compound & symmetry & method & lowest zone-centre optic mode frequency (negative when imaginary) [cm-1] \\
\hline
hexagonal Zr$_2$MoC & No. 194 & DFT-PBEsol & -68.37 \\